Computed values

- AlN(0001), with NH2 on three in four of the top Al atoms and NH3 on the rest, carrying the product of N-H* + MoCp2H2 → N-MoH2(C5H5)* + CpH, reaction MoH2(C5H5)* + H2 → MoH3* + CpH, 1.00 nm² cell, gas at 10 Pa: transition-state theory on optB88-vdW//r2SCAN+rVV10 (remark: not checked against measurements; a higher saddle may lie on the way; a spin crossing wasn't calculated; the polar slab has an unscreened field; the precursor's own reaction is doubtful) Arrhenius activation energy of the reaction from the adsorbed state (250 °C) 1.33 eV, log10 of the rate constant of the reaction from the adsorbed state in s⁻¹ (250 °C) -2.9, log10 of the reverse rate constant in s⁻¹ (250 °C) 1.4, log10 of the forward rate per site in s⁻¹, ignoring the reverse reaction (250 °C) -10.5
- pristine NiAl(110), reaction [C6H6N]* + Ru(EtCp)2 → EtCp* + [C6H6N]Ru(EtCp) (Ru(EtCp)2 = bis(ethylcyclopentadienyl)ruthenium) at a full inhibitor layer of aniline (bound by aniline → C6H6N* + ½ H2; 4.3 per nm²), less one molecule per cell,, in-plane cell area 0.92 nm²: rev-vdW-DF2//r2SCAN+rVV10 (remark: not checked against measurements) reaction energy (from the separated reactants to the separated products) 2.68 eV
- SiOCH model surface of methylated a-SiO2 (2.8 Si-CH3/nm², 1.4 OH/nm²), reaction O-H* + Ni(dmap)2 → O-Ni(dmap)* + Hdmap (Ni(dmap)2 = bis(1-dimethylamino-2-propoxo)nickel), in-plane cell area 1.45 nm²: rev-vdW-DF2//r2SCAN+rVV10 (remark: r2SCAN+rVV10 missed its lab check on barriers; a lower path may exist; a spin crossing wasn't calculated; its electronic state is in doubt; one patch of a glass that a learned potential made; the slab may have a lower form) activation barrier (from the adsorbed state) 0.87 eV, transition-state energy (relative to the separated reactants) -0.34 eV
- bare W(110) slab, reaction WOCl4 → WOCl3* + Cl* at a full inhibitor layer of butanethiol (bound by BuSH → C4H9S* + ½ H2; 6.1 per nm²), in-plane cell area 1.48 nm²: optB88-vdW//r2SCAN+rVV10 (remark: not checked against measurements; the inhibitors move aside, over an unknown barrier) reaction energy (from the separated reactants to the adsorbed products) 0.13 eV